Relaxed structures from a DFT study of the gas-phase ligand exchange WCl6 + Al(N(CH3)2)3 → W(N(CH3)2)Cl5 + Al(N(CH3)2)2Cl

They can include metastable forms and fragments. Learned potentials proposed many of the starting structures.

The products' complex (1 Al, 6 C, 6 Cl, 18 H, 3 N and 1 W atoms, singlet), relaxed in ωB97X-D3(BJ):
35
pbc="F F F"
W 1.211 0.878 -2.867
Cl 2.631 -0.942 -2.874
Cl 0.182 -0.173 -4.648
Cl -0.356 2.51 -2.789
Cl -0.341 -0.483 -1.58
Cl -0.527 2.066 0.867
Cl 2.54 2.116 -4.21
Al -1.014 -0.015 0.744
C -3.563 0.235 -0.452
H -3.874 -0.441 -1.275
H -4.485 0.636 0.013
H -3.03 1.085 -0.908
N -2.722 -0.437 0.516
C -3.38 -1.545 1.172
H -4.295 -1.22 1.706
H -2.712 -2.007 1.915
H -3.686 -2.335 0.455
C 0.963 -0.666 2.737
H 2.024 -0.913 2.516
H 0.898 0.422 2.901
H 0.717 -1.162 3.697
N 0.078 -1.075 1.673
C 0.138 -2.497 1.406
H -0.556 -2.774 0.595
H -0.134 -3.102 2.294
H 1.154 -2.818 1.093
C 2.525 0.476 -0.154
H 2.421 1.002 0.804
H 1.943 -0.451 -0.116
H 3.585 0.239 -0.345
N 2.049 1.336 -1.23
C 2.344 2.755 -0.971
H 3.424 2.841 -0.767
H 2.09 3.389 -1.823
H 1.76 3.071 -0.094

An intermediate (1 Al, 6 C, 6 Cl, 18 H, 3 N and 1 W atoms, singlet), relaxed in ωB97X-D3(BJ):
35
pbc="F F F"
W 2.733 1.619 -0.354
Cl 4.185 1.021 -2.083
Cl 1.938 3.104 -1.901
Cl 2.984 -0.346 0.751
Cl 1.461 0.007 -1.941
Cl 2.359 3.378 1.105
Cl 4.831 2.097 0.514
Al -0.036 -0.415 -0.329
C 0.462 1.248 1.896
H 1.306 0.74 2.371
H 0.381 2.26 2.313
H -0.462 0.698 2.141
N 0.619 1.286 0.42
C -0.371 2.282 -0.078
H -1.354 2.046 0.354
H -0.078 3.298 0.219
H -0.459 2.23 -1.166
C -1.966 0.396 -2.35
H -2.507 -0.262 -3.058
H -1.06 0.75 -2.865
H -2.619 1.278 -2.173
N -1.638 -0.298 -1.126
C -2.82 -0.839 -0.485
H -2.552 -1.367 0.443
H -3.351 -1.56 -1.14
H -3.551 -0.045 -0.224
C -0.337 -3.115 -0.038
H -1.105 -3.662 0.546
H -0.78 -2.873 -1.017
H 0.504 -3.816 -0.212
N 0.099 -1.907 0.649
C 0.678 -2.233 1.93
H 1.598 -2.845 1.835
H -0.032 -2.818 2.549
H 0.941 -1.336 2.505
